Q: What does harmonic transition-state theory on optB88-vdW//rev-vdW-DF2 give for the reaction Al(CH2CHCH2)(N(CH3)2)* → Al(N(CH3)2)* + CH2CHCH2* on Al/Co-terminated CoAl(110) (remark: the same calculation in rev-vdW-DF2 missed its lab check on barriers)?
A: The log10(k<sub>1</sub>/s⁻¹), forward step, T = 200 °C is 11.0, the log10(k<sub>1</sub>/s⁻¹), forward step, T = 300 °C is 11.6, the log10(k<sub>1</sub>/s⁻¹), forward step, T = 400 °C is 12.0 and the log₁₀(k_−1/s⁻¹), reverse step, per site with θ = 1 for each reacting adsorbate, T = 300 °C is 7.9.

Q: What does harmonic transition-state theory on rev-vdW-DF2 give for H<sub>2</sub>O* dissociation to OH* + H* on Si-terminated PtSi(011) (cell axes ordered b < a < c) (remark: this method missed its lab check on barriers)?
A: The log10(k<sub>1</sub>/s⁻¹), forward step, T = 200 °C is 10.4, the log10(k<sub>1</sub>/s⁻¹), forward step, T = 300 °C is 10.7, the log10(k<sub>1</sub>/s⁻¹), forward step, T = 400 °C is 10.9, the log₁₀(k_−1/s⁻¹), reverse step, per site with θ = 1 for each reacting adsorbate, T = 300 °C is -3.7 and the log10 of the reaction probability per incident gas molecule at 300 °C is -0.6.

Q: What does harmonic transition-state theory on rev-vdW-DF2 give for the reaction Al(N(CH3)2)2(Me-amd)* → Al(N(CH3)2)(Me-amd)* + N(CH3)2* on Al-terminated RuAl(100) (Me-amd: N,N'-dimethylacetamidinate) (remark: this method missed its lab check on barriers)?
A: The log10(k<sub>1</sub>/s⁻¹), forward step, T = 200 °C is 3.8, the log10(k<sub>1</sub>/s⁻¹), forward step, T = 300 °C is 5.5, the log10(k<sub>1</sub>/s⁻¹), forward step, T = 400 °C is 6.8, the log₁₀(k_−1/s⁻¹), reverse step, per site with θ = 1 for each reacting adsorbate, T = 300 °C is 8.2 and the log10 of the reaction probability per incident gas molecule at 300 °C is 0.0.

Task: estimate the harmonic transition-state theory on rev-vdW-DF2 result for the reaction Ti(CH3)2* → Ti(CH2)(CH3)* + H* on Si-terminated C54-TiSi2(111) (remark: this method missed its lab check on barriers).
Answer: log10(k<sub>1</sub>/s⁻¹), forward step, T = 200 °C 3.3, log10(k<sub>1</sub>/s⁻¹), forward step, T = 300 °C 4.7, log10(k<sub>1</sub>/s⁻¹), forward step, T = 400 °C 5.7 and log₁₀(k_−1/s⁻¹), reverse step, per site with θ = 1 for each reacting adsorbate, T = 300 °C 4.3